Simulation summary

| Crystal | Space group | Theory | ΔE$_f$ [eV/atom] |
|---|---|---|---|
| RuOBrCl | No. 44 | r2SCAN+rVV10 | -0.8 |